Simulation summary

## monoclinic Pt₂NiF₈ (C2/m)
r2SCAN+U results
hole mass (along b): 4.3 m_e
hole mass (at 2° from the normal to the bc plane): 4.5 m_e
hole mass (at 2° from c): 19 m_e